formula; space group; case; lab value; functional; remark; result
α-Ga2O3; R-3c; interstitial Cr; -; DD-RSH-CAM; "a lower state may be missing; less sure for a partly filled d or f shell; an unsure finite-size correction; the carriers may be the host's own; a charge may not be stable; the host's gap may be too wide; this method missed its lab check"; "(6+/4+) charge transition level above the VBM 0.55 eV; (6+/4+) charge transition level below the CBM 5.35 eV"
rhombohedral ZnInGaO₄; R3m; Ti interstitial (Tiᵢ); -; r2SCAN with HSE06 band edges + a polaron self-interaction correction; "a lower state may be missing; less sure for a partly filled d or f shell; an unsure finite-size correction; the host's gap may be too narrow; the guest may have taken a host atom's site"; "(4+/3+) charge transition level above the VBM 2.07 eV; (4+/3+) charge transition level below the CBM 0.96 eV"
wurtzite ZnO; -; O monovacancy (V_O), in its lowest form at each charge; -; DFT-r2SCAN; not checked against measurements; "(2+/0) charge transition level above the VBM 0.69 eV; pressure coefficient of ε(+2/0) − EV -77 meV/GPa; d(EC − ET)/dp, +2/0 level 87 meV/GPa"
O-site N dopant in amorphous InGaZnO (In/Ga/Zn = 5/1/6); -; at an O site originally bonded to In at 2.03 Å, Zn at 2.05 Å, In at 2.09 Å, Zn at 2.44 Å; -; DFT-r2SCAN; "a learned potential made the glass; not checked against measurements, and a related check on crystals missed; one site in one model"; (1+/1−) charge transition level above the VBM 0.97 eV
4H-SiC; -; Ti dopant on a C site (Ti_C), on the 2b site with 4 Si neighbours at a mean 1.88 Å; SiC (4H, P63mc): defect level below the conduction band = 0.17 eV (for Ti, donor), defect level below the conduction band = 0.13 eV (for Ti, donor); r2SCAN with HSE06 band edges; "less sure for a partly filled d or f shell; the host's gap may be too narrow; this method missed its lab check"; "(2+/1+) charge transition level above the VBM 1.64 eV; (2+/1+) charge transition level below the CBM 1.50 eV; (1+/0) charge transition level above the VBM 2.61 eV; (1+/0) charge transition level below the CBM 0.52 eV"
2H-WSe₂; P6₃/mmc; Fe dopant on a W site (Fe_W); -; r2SCAN+rVV10 with HSE06 band edges; "less sure for a partly filled d or f shell; this method missed its lab check"; "(1+/0) charge transition level above the VBM 0.33 eV; (1+/0) charge transition level below the CBM 1.18 eV; (0/1−) charge transition level above the VBM 0.77 eV; (0/1−) charge transition level below the CBM 0.73 eV"
P on Se's site in free-standing monolayer 1T-HfSe2; -; -; -; dielectric-dependent range-separated hybrid r2SCAN; "a shallow level, mostly set by the cell's size; depends on the cell's size; one charge is never the lowest in HSE06 (negative U); such values missed their lab check"; "(0/1−) charge transition level above the VBM 0.56 eV; (0/1−) charge transition level below the CBM 1.49 eV; CTL (0/-1) w.r.t. vacuum -5.93 eV"
rutile TiO₂; P4₂/mnm; Mo dopant on a Ti site (Mo_Ti); -; r2SCAN with HSE06 band edges; "less sure for a partly filled d or f shell; a charge may not be stable; the host's gap is unsure"; "(1+/0) charge transition level above the VBM 2.51 eV; (1+/0) charge transition level below the CBM 0.87 eV; (0/1−) charge transition level above the VBM 2.65 eV; (0/1−) charge transition level below the CBM 0.73 eV"
sphalerite ZnTe; -; Ru interstitial (Ruᵢ); -; r2SCAN+rVV10 with HSE06 band edges; "a lower state may be missing; spin-orbit coupling matters here, and is left out; less sure for a partly filled d or f shell"; "(2+/1+) charge transition level above the VBM 0.35 eV; (2+/1+) charge transition level below the CBM 1.98 eV; (1+/0) charge transition level above the VBM 0.77 eV; (1+/0) charge transition level below the CBM 1.56 eV"
alpha-Al₂O₃; R-3c; Ir interstitial (Irᵢ), net spin 0 μB at charge +1 and 1 μB at charge 0; -; DFT-HSE06; one charge is never the lowest (negative U); "(1+/0) charge transition level above the VBM 5.50 eV; (1+/0) charge transition level below the CBM 2.62 eV"
cubic Y₂O₃; Ia-3; B interstitial (Bᵢ); -; DFT-HSE06; "a lower state may be missing; the host's gap may be too narrow; this method missed its lab check"; "(3+/1+) charge transition level above the VBM 3.99 eV; (3+/1+) charge transition level below the CBM 1.66 eV; (1+/0) charge transition level above the VBM 4.62 eV; (1+/0) charge transition level below the CBM 1.03 eV; (0/1−) charge transition level above the VBM 4.94 eV; (0/1−) charge transition level below the CBM 0.72 eV"
diamond (C); -; substitutional In (In_C), in its lowest form at each charge; -; DFT-r2SCAN; -; "(1+/0) charge transition level above the VBM 0.38 eV; pressure coefficient of ε(+1/0) − EV 1 meV/GPa; d(EC − ET)/dp, +1/0 level 4 meV/GPa"
cubic Sc2O3; Ia-3; interstitial Cl; -; r2SCAN with HSE06 band edges; "a lower state may be missing; the host's gap may be too narrow"; "(1+/1−) charge transition level above the VBM 1.86 eV; (1+/1−) charge transition level below the CBM 3.83 eV"
MgAl₂O₄ spinel; -; B dopant on an O site (B_O); -; G₀W₀@r2SCAN + r2SCAN relaxation energies; "an unsure finite-size correction; the host's gap may be too narrow; not converged with the cell's size; not checked against measurements"; "(5+/3+) charge transition level above the VBM 3.17 eV; (3+/2+) charge transition level above the VBM 4.64 eV"
tetragonal BaTiO₃; -; Co dopant on a Ti site (Co_Ti); -; r2SCAN with HSE06 band edges; "the perfect host is probably unstable at 0 K; less sure for a partly filled d or f shell; a charge may not be stable; the carriers may be the host's own; the host's gap is unsure; this method missed its lab check"; "(3+/2+) charge transition level above the VBM 0.27 eV; (3+/2+) charge transition level below the CBM 3.04 eV"
zinc-blende Ge₀.₅Si₀.₅; F-43m; Ni dopant on a Si site (Ni_Si); -; DD-RSH-CAM; "less sure for a partly filled d or f shell; this method missed its lab check"; "(0/1−) charge transition level above the VBM 0.38 eV; (0/1−) charge transition level below the CBM 0.62 eV"
GaSb-I; -; H interstitial (Hᵢ); -; DD-RSH-CAM; "an unsure finite-size correction; spin-orbit coupling matters here, and is left out; this method missed its lab check"; "(1+/1−) charge transition level above the VBM 0.38 eV; (1+/1−) charge transition level below the CBM 0.63 eV"
(Ti_WV_S) pair in suspended monolayer 2H-WS₂; -; -; -; r2SCAN+rVV10; such values missed their lab check; "(0/1−) charge transition level above the VBM 0.73 eV; (0/1−) charge transition level below the CBM 1.24 eV; CTL (0/-1) w.r.t. vacuum -5.22 eV; (1−/2−) charge transition level above the VBM 1.79 eV; (1−/2−) charge transition level below the CBM 0.18 eV; CTL (-1/-2) w.r.t. vacuum -4.16 eV"
In-for-Se substitution in a freestanding monolayer of InSe; -; -; -; r2SCAN+rVV10 with spin–orbit coupling; "the same atoms are lower as another defect; such values missed their lab check"; "(2+/1+) charge transition level above the VBM -0.31 eV; (2+/1+) charge transition level below the CBM 2.36 eV; CTL (+2/+1) w.r.t. vacuum -6.55 eV; (1+/0) charge transition level above the VBM 0.43 eV; (1+/0) charge transition level below the CBM 1.62 eV; CTL (+1/0) w.r.t. vacuum -5.81 eV"
monoclinic HfO₂; P2₁/c; N–Mg defect pair (N_O–Mg_Hf), in its lowest form at each charge; -; DFT-r2SCAN; "its two charges lie on unlike sites or axes; not checked against measurements"; "(1+/0) charge transition level above the VBM 1.26 eV; pressure coefficient of ε(+1/0) − EV -9 meV/GPa; d(EC − ET)/dp, +1/0 level 14 meV/GPa"
Zn on Sn's site in free-standing monolayer 1T-SnS2; -; -; -; DFT-HSE06; "the same atoms are lower as another defect; one charge is never the lowest in HSE06 (negative U); such values missed their lab check"; "(1+/0) charge transition level above the VBM 0.35 eV; (1+/0) charge transition level below the CBM 2.17 eV; CTL (+1/0) w.r.t. vacuum -7.09 eV"
beta-Si₃N₄; -; H–B defect pair (Hᵢ–B_Si), net spin 1 μB at charge -1 and 0 μB at charge -2, in a metastable form at charge -2; -; DFT-HSE06; "one charge is never the lowest (negative U); it has rearranged away from the named sites; the pair isn't bound at some charges"; "(1−/2−) charge transition level above the VBM 3.22 eV; (1−/2−) charge transition level below the CBM 2.55 eV"
Te-for-S substitution in a freestanding monolayer of GaS; -; -; -; rev-vdW-DF2; such values missed their lab check; "(1+/0) charge transition level above the VBM -0.34 eV; (1+/0) charge transition level below the CBM 2.77 eV; CTL (+1/0) w.r.t. vacuum -6.78 eV"
inverse spinel Zn₂SnO₄; P4₁22; Al dopant on a Zn site (Al_Zn), on the 4a site with 6 O neighbours at a mean 2.13 Å; -; HSE06 + a hydrogenic model with r2SCAN's band mass; "the host's gap may be too narrow; this method missed its lab check"; "(1+/0) charge transition level above the VBM 3.30 eV; (1+/0) charge transition level below the CBM 0.03 eV"